{"compound": "substitutional nitrogen (N_O) near the interface in an amorphous HfO₂-on-InGa₃Zn₂O₈ stack, both layers amorphous", "system": "0.1 Å deep in the a-InGa₃Zn₂O₈ layer measured from interface 1, bonded to 2 Hf and 1 In", "method": "DFT (r2SCAN)", "remark": "one site in one model; a metastable level in HSE06; the glass itself may hold the carrier; includes a wider rearrangement of the stack; not converged with the cell's size; the same calculation in HSE06 missed its lab check", "defect level (0/-1) above E_V of a-InGa₃Zn₂O₈ [eV]": 1.30}